First-principles data

- ZrCu2Ga (Fm-3m): HISS calculated band gap 0.0 eV
- InAl2PSb2 (Imm2): HSE calculated band gap 1.6 eV
- Ta5Nb2Co6 (R-3m): GGA-PBEsol calculated band gap 0.0 eV
- GaAl3N2P2 (P3m1), (11-20) surface, 7.0 Å film: HISS calculated band gap 2.8 eV
- Co3Ag3Cu(11-20) slab (R3m), 5.3 Å thin film: r²SCAN calculated band gap 0.0 eV
- CsRb2MgBr5(100) slab (Immm), 5.2 Å thin film: GGA-PBEsol calculated band gap 3.8 eV
- VPt7 (I4/mmm): LDA calculated band gap 0.0 eV
- VP4(001) slab (C2/m), 19.5 Å thin film: r²SCAN+rVV10 calculated band gap 0.0 eV
- LiAl3In2S4Se4 (P-4): PBEsol0 calculated band gap 3.3 eV
- PtAu(10-10) slab (P63/mmc), 12.1 Å thin film: HSE calculated band gap 0.0 eV; vs experiment: bulk Au0.5Pt0.5 (alloy): band gap 0 eV (metallic, no gap)
- PtS2 (C2/m): r²SCAN+D3(BJ) calculated band gap 1.0 eV; vs experiment: PtS2 (P-3m1): band gap 0.95 eV
- Ir2RhAl8 (Immm), (001) surface, 5.7 Å film: HSE calculated band gap 0.0 eV
- WMo4S4Se6 (Cm): r²SCAN calculated band gap 1.0 eV
- Ru4NiSi5 (C2/m), (100) surface, 17.6 Å film: HSE calculated band gap 0.0 eV
- Sr2PdAg(110) slab (Fm-3m), 13.2 Å thin film: HSE calculated band gap 0.0 eV
- HfTa5Mo6 (Immm): HSEsol calculated band gap 0.0 eV
- Pd7Cu4In(001) slab (P-1), 13.2 Å thin film: HSE calculated band gap 0.0 eV
- Y2ScAu(010) slab (Imm2), 7.6 Å thin film: r²SCAN calculated band gap 0.0 eV
- InSn2Te4 (I-42d): MS-PBEl calculated band gap 0.0 eV
- ZrCoC(10-10) slab (P-62m), 5.1 Å thin film: HSE calculated band gap 0.0 eV
- Ca2Au2Al (C2/c), (100) surface, 19.7 Å film: HSE calculated band gap 0.0 eV
- Ca3Pd2Ga3Ge (P-62m): LDA calculated band gap 0.0 eV
- Sc2IrO6 (P42/mnm): HSE calculated band gap 0.0 eV
- cubic LaAlO3 (Pm-3m): GGA-PBEsol calculated band gap 3.4 eV; vs experiment: LaAlO3 (perovskite, R-3c): band gap 5.6 eV